First-principles data

[hybrid DFT (HSE06)] iron copper nitride FeCuN in P4/nmm, No. 129, at 12 GPa: lowest zone-centre optic mode frequency (negative when imaginary) = 88.75 1/cm
[rev-vdW-DF2] aluminum germanide Al2Ge in P6_3/mmc, No. 194: lowest zone-centre optic mode frequency (negative when imaginary) = 38.43 1/cm
[PET-MAD-S 1.6 (machine-learned potential)] barium calcium sulfide BaCaS2 in R-3m, No. 166, +1.6% (0001) biaxial strain, out-of-plane dimension fixed: lowest zone-centre optic mode frequency (negative when imaginary) = 102.9 1/cm
[DFT-PBEsol] Mg-Y-Zn compound MgYZn4 in P6/mmm, No. 191: lowest zone-centre optic mode frequency (negative when imaginary) = 79.08 1/cm